| Crystal | System | Functional | Remark | Vertical offset Δz from the highest non-H atom of the pre-adsorption surface [Å] |
|---|---|---|---|---|
| amorphous HfO2 with 6.7 OH per nm² | Cl atom (bonded to Nb; Cl-Nb 2.31 Å) of intact adsorbed NbCl5, coverage 0.84 per nm² | r²SCAN+rVV10 | one small patch, and a learned potential made the glass; a bond of the surface opens | 2.3 |